First-principles data

At the LDA level, an indium-on-lead substitution in Tl₂Pb₂Se₃ in P-1, #2 (1 in 8) (remark: doubtful: it includes the strain energy of another functional's geometry) shows a ΔE_sub of 0.41 eV.
At the GGA-PBEsol level, a platinum-on-manganese substitution in Heusler MnCo₂Ge (1 in 8) shows a ΔE_sub of 1.06 eV.
At the MACE-MPA-0 (machine-learned potential) level, P substituting for S (5-fold site) in CrV2S4 in P-1 (1 in 16) shows a ΔE_sub of 0.78 eV.
At the r2SCAN+D3(BJ) level, a silicon-on-phosphorus substitution in InGaPSb in I2₁2₁2₁, #24 (1 in 8) shows a ΔE_sub of 1.42 eV.
According to r²SCAN, a chlorine-on-fluorine substitution (site 3 of 3) in SrCrF₅ in C2/c, #15 (1 in 20) has a ΔE_sub of 2.29 eV.
According to r²SCAN, Pt substituting for Ca in CaGe2O5 in P-1 (1 in 4) has a ΔE_sub of 8.68 eV.
According to r2SCAN+rVV10, a gallium-on-tin substitution (site 2 of 2) in Hf₃Sn₂S₅Se₅ in P3m1, #156 (1 in 6) has a ΔE_sub of 0.64 eV.
According to PET-OMat-S (machine-learned potential), a tantalum-on-yttrium substitution (next to 12 Cu, 1 Ga and 3 Y) in Y₃Cu₈Ga in Cm, #8 (1 in 9) has a ΔE_sub of 1.98 eV.
According to mBEEF, a thallium-on-aluminum substitution in ScFe₂Al₄ in I4/mmm, #139 (1 in 16) (remark: doubtful: it includes the strain energy of another functional's geometry) has a ΔE_sub of 1.39 eV.
At the MACE-MPA-0 (machine-learned potential) level, P substituting for S in Ca2BiS in R-3m (1 in 7) shows a ΔE_sub of 1.34 eV.
At the GGA-PBEsol level, a bismuth-on-copper substitution in stannite copper cadmium tin sulfide (1 in 8) shows a ΔE_sub of 2.08 eV.
At the LDA level, a cadmium-on-indium substitution (site 2 of 2) in epsilon-indium monoselenide (1 in 16) (remark: doubtful: it includes the strain energy of another functional's geometry) shows a ΔE_sub of 0.61 eV.
According to r2SCAN+rVV10, a selenium-on-zinc substitution in Cu₂ZnSnS₄ (CZTS) in I-4, #82 (1 in 4) has a ΔE_sub of 3.66 eV.
At the GGA-PBEsol level, a phosphorus-on-carbon substitution (next to 6 V) in NbVC in P3m1, #156 (1 in 12) shows a ΔE_sub of 0.75 eV.
At the HSE level, Sc substituting for Sr in SrWO4 in C2/c (1 in 4) (remark: doubtful: it includes the strain energy of another functional's geometry) shows a ΔE_sub of 1.76 eV.
According to r²SCAN, a phosphorus-on-tellurium substitution in KMgTlSiTe₄ in I222, #23 (1 in 16) has a ΔE_sub of 1.74 eV.
According to GGA-PBEsol, an iron-on-nickel substitution in CaNi₂Zn₃ in P6/mmm, #191 (1 in 12) has a ΔE_sub of 1.06 eV.
At the SOGGA level, Pd substituting for Cu (12-fold site) in Cu7Al6 in R-3m (1 in 28) (remark: doubtful: it includes the strain energy of another functional's geometry) shows a ΔE_sub of -0.96 eV.
At the PBEsol+D3(BJ) level, a cadmium-on-gold substitution in Ba₂AuZn₃ in Fmmm, #69 (1 in 4) (remark: doubtful: it includes the strain energy of another functional's geometry) shows a ΔE_sub of 0.86 eV.
At the PET-OMat-S+D3(BJ) (machine-learned potential) level, a selenium-on-iodine substitution (site 3 of 6) in MgI₂ (magnesium iodide) in P3m1, #156 (1 in 24) shows a ΔE_sub of 1.73 eV.
According to HSE, a chlorine-on-selenium substitution in Ag₂HgGeS₂Se₂ in Fmm2, #42 (1 in 8) (remark: doubtful: it includes the strain energy of another functional's geometry) has a ΔE_sub of 0.34 eV.
At the GGA-PBEsol level, a vanadium-on-manganese substitution (next to 4 Fe, 4 Mn and 4 Ni) in Mn₃Fe₃PtNi in P4mm, #99 (1 in 12) (remark: doubtful) shows a ΔE_sub of -0.37 eV.
According to r²SCAN, a manganese-on-titanium substitution in L12 TiCo₃ (1 in 8) (remark: doubtful) has a ΔE_sub of 0.94 eV.
According to r²SCAN, a copper-on-nickel substitution in HfCoNi₄ in F-43m, #216 (1 in 16) has a ΔE_sub of 0.29 eV.
At the PET-OMAD-S (machine-learned potential) level, an yttrium-on-platinum substitution (site 2 of 3) in tetragonal Pt₃Al in P4/mbm, #127 (1 in 24) shows a ΔE_sub of -1.18 eV.
According to LDA, a hafnium-on-lutetium substitution in LuCuO₂ in P6₃/mmc, #194 (1 in 8) (remark: doubtful: it includes the strain energy of another functional's geometry) has a ΔE_sub of 1.53 eV.
According to HSE, a palladium-on-phosphorus substitution in Ag₃PSe₄ in Pmn2₁, #31 (1 in 4) (remark: doubtful: it includes the strain energy of another functional's geometry) has a ΔE_sub of 2.02 eV.
At the HSE level, Sb substituting for As (8-fold site) in Nb4Rh5As5 in I-4 (1 in 15) (remark: doubtful: it includes the strain energy of another functional's geometry) shows a ΔE_sub of 0.15 eV.
At the SevenNet-0 (machine-learned potential) level, Ga substituting for Si in Ca2GeSiN4 in I-4 (1 in 4) shows a ΔE_sub of 2.68 eV.
According to HSE, a carbon-on-nitrogen substitution (4-fold site) in Ba₅NbN₄F₂ in Amm2, #38 (1 in 16) has a ΔE_sub of 2.36 eV.
At the r²SCAN level, Cd substituting for Al in Ti3Al in Pm-3n (1 in 8) shows a ΔE_sub of 0.86 eV.
According to SevenNet-l3i5 (machine-learned potential), Co substituting for Ge in Fe3Ge in Pm-3m (1 in 8) has a ΔE_sub of 0.64 eV.